Calculated properties

crystal, system, functional, remark, "F 1s core ionization energy (relative to the vacuum level of the surface with no adsorbate, calibrated using one experimental peak) [eV]"
clean m-HfO2(001), "F atom (bonded to C, and to Hf of the surface; F-C 1.48 Å, F-surface Hf 2.35 Å) of intact adsorbed hexafluorobutadiene, surface coverage 0.95 nm⁻²", HSE06 ΔSCF on r²SCAN+rVV10 geometries, "its lab check passed, but had no case like this; the surface is metastable, as it has a lower form; at best metastable, as a reacted form is lower; a bond of the surface opens", 692.45